formula; space group; system; functional; remark; electron affinity [eV]
(111)-oriented K2PtCl6-type rubidium hexachlorotitanate surface; -; 5.9 Å thick layer; HSEsol; -; 4.17
(11-20)-oriented Ag2BrCl2Li surface; P3m1; 3.8 Å thick layer; PBE+D3; -; 3.60
(110)-oriented cubic lanthanum oxyfluoride surface; F-43m; 4.1 Å thick layer; DFT-PBE; -; 1.33
Ga6SSe2Te3; -; isolated sheet; DFT (LDA); doubtful; 3.94
(010)-oriented Pb3S5Sn2 surface; C2/m; 8.8 Å thick layer; DFT (LDA); -; 3.80
(001)-oriented PtSSi surface; P2_13; 5.8 Å thick layer; HSE06@PBE; -; 4.57
(11-20)-oriented ordered Si0.5Ge0.5 surface; P3m1; 5.9 Å thick hydrogen-passivated film; DFT-PBEsol; -; 3.27
Bi2InSbS2Te4; -; sheet; DFT (LDA); doubtful; 4.50
(11-20)-oriented C2HfSi surface; P3m1; 6.7 Å thick layer; DFT-r2SCAN; -; 2.42
(010)-oriented Cd2MgTe3 surface; Imm2; 13.7 Å thick layer; PBE+D3; -; 3.84
(11-20)-oriented AlGaInP3 surface; P3m1; 6.0 Å thick layer; DFT-PBE; -; 4.82
(001)-oriented AlGaInN3 surface; P2_1; 9.8 Å thick layer; DFT-PBE; -; 4.30
Ge4S2SeTe; Pm; sheet, 2 layers; HSE06@PBE; doubtful; 3.31
K2O; P-3; (0001) surface, 4.5 Å film; DFT-PBE; -; 1.24
(001)-oriented Ge2O6Sn surface; C2/c; 10.6 Å thick layer; DFT-PBE; -; 5.96
platinum disulfide (PtS2); P-3m1; isolated sheet, 2 monolayers; r2SCAN+rVV10; -; 4.80